First-principles data

formula, symmetry, system, functional, remark, maximum local spin moment [μB]
(0001) hexagonal Sr3MnN3 surface, P6_3/m, 7.8-Å-thick slab, hybrid DFT (HSE06), -, 1.771
cubic Fr2PdBr6, Fm-3m, "Co on the Pd site, 1-in-4 replacement", DFT (r2SCAN), doubtful, 0.383